Computed values

formula, symmetry, system, functional, remark, result
Ag, #225, "freestanding NW (wire axis ∥ [111], D = 0.56 nm), 10 atoms per repeat", RPBE on rescaled r2SCAN geometries, partly reconstructed from the ideal cut, N(EF) 0.268 states/(eV atom)
TaP, #109, "freestanding NW (wire axis ∥ [100], D = 0.49 nm), 4 atoms per repeat, as Ta2P2", PBEsol on rescaled r2SCAN geometries, -, broadened density of states at the Fermi level (EF in the band gap) 0.590 states/(eV atom)
Ir, Fm-3m, "free-standing 3.11 nm thick (111) film, 14 atomic layers, with 7.8 O atoms/nm² adsorbed in an ordered layer on the top face", RPBE on rescaled r2SCAN geometries, -, density of states at the Fermi energy per conductor atom 1.05 states/(eV atom)
NiSi2, #225, "B randomly substituted for Si, 2.9 per 100 lattice sites, or 4% of the Si sites", r2SCAN on PBEsol geometries, -, N(EF) 0.24 states/(eV atom)
TaC, #225, "B randomly substituted for C, 12.0 per 100 lattice sites, or 24% of the C sites", LDA on PBEsol geometries, -, N(EF) 0.29 states/(eV atom)
HfN, #225, "Al randomly substituted for Hf, 2.9 per 100 lattice sites, or 6% of the Hf sites", r2SCAN on PBEsol geometries, -, N(EF) 0.29 states/(eV atom)
CaAl2, #227, "Al lattice sites left vacant at random, 5.9 per 100 lattice sites, or 9% of the Al sites", LDA on PBEsol geometries, -, N(EF) 0.54 states/(eV atom)
LuAl2, #227, "atomic site-swapping disorder, long-range order parameter 0.01, where 1 is ordered and 0 random", LDA on PBEsol geometries, "the lattice partly rebuilt itself on relaxing; a cell changed shape, which a film might not allow", N(EF) 0.58 states/(eV atom); energy per atom relative to the perfect crystal 0.268 eV per atom
TaN, #225, "Si randomly substituted for Ta, 12.0 per 100 lattice sites, or 24% of the Ta sites", PBEsol, the perfect host distorts too; many defects may have changed form on relaxing, N(EF) 0.26 states/(eV atom)
CoSi2, #225, "isolated 0.71 nm thick (100) slab, 5 atomic layers, both faces Si-terminated", RPBE on rescaled r2SCAN geometries, -, N(EF) 0.372 states/(eV atom)
NiSi, #62, "C randomly substituted for Si, 12.0 per 100 lattice sites, or 24% of the Si sites", LDA on PBEsol geometries, many defects may have changed form on relaxing; not fully relaxed, N(EF) 0.33 states/(eV atom)
Cu, #225, "Al randomly substituted for Cu, 2.9 per 100 lattice sites", r2SCAN on PBEsol geometries, -, N(EF) 0.28 states/(eV atom)